PBEsol predicts that hexagonal Ca4Nb2O9 (space group #176) has a volume per atom of 13.7 Å³/atom.